Calculated properties

adsorbate-free Rh (111) facet, adsorbed product of the step SiH3* → SiH2* + H* (earlier: SiH4 dissociates at its bond to H), coverage 1.01 per nm²
functional: r2SCAN on r2SCAN+rVV10 geometries
remark: two H had left the Si atom beforehand, which the equation doesn't show; the product may have lower forms
work function after adsorption: 5.14 eV

clean C54 TiSi₂(001) surface, intact adsorbed O2, coverage 0.64 per nm²
functional: r2SCAN on r2SCAN+rVV10 geometries
remark: the thin slab distorts; the surface is metastable, as it has a lower form; at best metastable, as a reacted form is lower
work function after adsorption: 4.05 eV

bare NiAl(110), intact adsorbed GaEt3, coverage 1.08 per nm²
functional: r2SCAN on r2SCAN+rVV10 geometries
remark: at best metastable, as a reacted form is lower
work function after adsorption: 4.22 eV

Ru(0001) with a quarter monolayer of atomic oxygen adsorbed at hcp hollows in a (2×2) arrangement, adsorbed product of the step MoO2Cl2 → MoO2Cl* + Cl*, coverage 0.99 per nm²
functional: r2SCAN on r2SCAN+rVV10 geometries
remark: the product may have lower forms
work function after adsorption: 5.61 eV

fully oxygen-covered TiN(111), with the O adatoms extending the N sublattice and a third of them carrying H, reacted HBr (split into Br (with no bond to the surface) and H (on O)), coverage 1.08 per nm²
functional: r2SCAN on r2SCAN+rVV10 geometries
remark: an idealized termination; other products may be lower
work function after adsorption: 5.20 eV

0.5 ML O(3-fold hollow)/Mo(110)-(2×1), reacted BuSH (split into C4H9S (on Mo) and H (on Mo)), coverage 0.89 per nm²
functional: r2SCAN on r2SCAN+rVV10 geometries
remark: other products may be lower
work function after adsorption: 4.36 eV

Ir(111) slab with a p(2×2) array of O adatoms in threefold fcc positions (¼ monolayer), intact adsorbed SiH2Cl2, coverage 0.98 per nm²
functional: r2SCAN on r2SCAN+rVV10 geometries
remark: at best metastable, as a reacted form is lower
work function after adsorption: 5.14 eV

CoSi₂(111) (bare, Si-Co-Si termination), reacted MoCl5 (split into Cl3Mo (on Co and Si), Cl (on Co and Si) and Cl (on Si)), coverage 0.91 per nm²
functional: r2SCAN on r2SCAN+rVV10 geometries
remark: other products may be lower
work function after adsorption: 5.28 eV

bare RuAl(110), reacted HCl (split into Cl (on Al and Ru) and H (on Ru)), coverage 1.00 per nm²
functional: r2SCAN on r2SCAN+rVV10 geometries
remark: other products may be lower
work function after adsorption: 4.83 eV

bare Cu(111), intact adsorbed Ge2H6, coverage 1.14 per nm²
functional: r2SCAN on r2SCAN+rVV10 geometries
remark: partly dissociated, with a bond stretched by over 18%; at best metastable, as a reacted form is lower
work function after adsorption: 4.50 eV

bare W(110), adsorbed product of the step MoO2Cl* → MoO2* + Cl* (earlier: MoO2Cl2 dissociates at its bond to Cl), coverage 0.88 per nm²
functional: r2SCAN on r2SCAN+rVV10 geometries
remark: the product may have lower forms
work function after adsorption: 4.15 eV

bare NiSi(010), in the setting Pnma, whose b is the shortest axis, reacted EtSH (split into C2H5S (on Si) and H (on Si)), coverage 0.89 per nm²
functional: r2SCAN on r2SCAN+rVV10 geometries
remark: the thin slab distorts; the surface is metastable, as it has a lower form; other products may be lower
work function after adsorption: 4.19 eV

bare Co(0001), reacted Si2Cl6 (split into Cl3Si2 (on Co) and 3 × Cl (on Co)), coverage 1.19 per nm²
functional: r2SCAN on r2SCAN+rVV10 geometries
remark: other products may be lower
work function after adsorption: 5.08 eV